HfO2 (space group Pca21), N on O's site next to a vacancy of O, in its lowest form at each charge by HSE06 (remark: the supercell may bias an open shell's anisotropy; not checked against measurements) -> defect level E(+1/0) − Ev, hydrostatic strain with ΔV/V₀ = -1.5% 4.043 eV, defect level E(+1/0) − Ev, hydrostatic strain with ΔV/V₀ = +1.5% 4.074 eV, CTL (+1/0) referenced to the valence band edge, -2% in-plane biaxial strain on (001) 4.034 eV, (+1/0) charge transition level above the VBM at -1% strain under uniaxial stress along [100] 4.050 eV, (+1/0) charge transition level above the VBM at +1% strain under uniaxial stress along [100] 4.067 eV
β-SiC, carbon-site oxygen complexed with carbon-site oxygen, lowest formation energy configuration for each q by HSE06 (remark: the pair may not be bound; not checked against measurements) -> defect level E(+4/+2) − Ev, hydrostatic strain with ΔV/V₀ = -1.5% 0.714 eV, defect level E(+4/+2) − Ev, hydrostatic strain with ΔV/V₀ = +1.5% 0.682 eV, defect level (+4/+2) above Ev with -2% biaxial strain in the (001) plane, in the energetically preferred orientation 0.535 eV, defect level (+4/+2) above Ev with +2% biaxial strain in the (001) plane, in the energetically preferred orientation 0.489 eV, (+4/+2) charge transition level above the VBM at -1% strain under uniaxial stress along [110], most favorable defect orientation 0.588 eV, (+4/+2) charge transition level above the VBM at +1% strain under uniaxial stress along [110], most favorable defect orientation 0.582 eV